Crystal & Space group & System & Functional & Result \\
\hline
YScAs & P4/nmm & (100) surface, 6.1 Å film & HSE06 & DOS near EF (about ±0.2 eV) 0.902 states/eV per atom \\
C₆Hf₂Nb₃Ti & C2/m & (100) surface, 4.8 Å film & r2SCAN & DOS near EF (about ±0.2 eV) 0.470 states/eV per atom \\
TaNb5W2 & I4/mmm & - & SG4 & DOS near EF (about ±0.2 eV) 1.103 states/eV per atom \\
CHfN₂Nb₂ & I4mm & - & PBEsol & DOS near EF (about ±0.2 eV) 0.308 states/eV per atom \\
MoTa₇ & - & thin film exposing the (100) face, about 9 Å thick ({110} on the underlying cubic axes), with Mn for the outermost Mo & HSE06 & DOS near EF (about ±0.2 eV) 0.798 states/eV per atom \\
Al₄PtRu₃ & R-3m & (11-20) surface, 8.4 Å film & PBEsol & DOS near EF (about ±0.2 eV) 0.685 states/eV per atom \\
AuSn2Sb & R-3m & (11-20) surface, 6.3 Å film & r2SCAN+SOC & DOS near EF (about ±0.2 eV) 0.443 states/eV per atom \\
Pd2AgSb & Fm-3m & (110) surface, 11.4 Å film & PBEsol & DOS near EF (about ±0.2 eV) 0.531 states/eV per atom \\
Ga₅NiSc₆ & Cmmm & (010) surface, 6.9 Å film & r2SCAN+rVV10 & DOS near EF (about ±0.2 eV) 0.768 states/eV per atom \\
AgAu₂InSb & P3m1 & - & r2SCAN+SOC & DOS near EF (about ±0.2 eV) 0.361 states/eV per atom \\
B₂Fe₃ & P4/mbm & (101) surface, 5.0 Å film & HSE06 & DOS near EF (about ±0.2 eV) 0.259 states/eV per atom; spin polarisation near the Fermi level 15.39 %; largest local magnetic moment (spin contribution) 3.091 μB \\
CGa₂Mn₂Sc₂ & C2/m & (010) surface, 8.2 Å film & PBEsol & DOS near EF (about ±0.2 eV) 0.735 states/eV per atom; spin polarisation near the Fermi level -3.53 %; largest local magnetic moment (spin contribution) 2.150 μB \\